r²SCAN predicts that brittle cleavage on a (10-10) plane containing an interstitial oxygen layer in GaN in P63mc (wurtzite structure, 1.51 O per nm² or 1 per 4 primitive cells of the plane, neutral cell, cut between atomic planes 1.84 Å apart, with Ga and N outermost on both sides) (remark: not checked against measurements) has a change in the work of rigid separation from the pure host value, per oxygen atom of -1.53 eV, a peak tensile stress in unrelaxed cleavage of 35.0 GPa and a relative change in peak traction with respect to the pure crystal of -6.4 %.